Computed values

According to r2SCAN+rVV10, a 2-atom Co cluster on α-cristobalite SiO2(101) with 4.9 Si-H per nm² (lowest heaped or upright form) has a r_min(Co-Co) within the cluster of 2.20 angstrom, a shortest bond length to surface H of 1.53 angstrom, a cluster charge by Bader (QTAIM) partitioning of 0.14 e, a net Hirshfeld spin moment of the cluster of 4.1 Bohr magnetons and a cluster–substrate binding energy excluding the relaxation of the detached cluster (positive = bound) of 1.06 eV.